Computed values

Al2Lu (space group Fd-3m), site-exchange disorder, LRO parameter 0.76, ordered = 1, random = 0; PBEsol; density: 6.49 g/cm³; volume change from the perfect crystal with as many sites (uncertain by 0.5 points or more): 3.0 %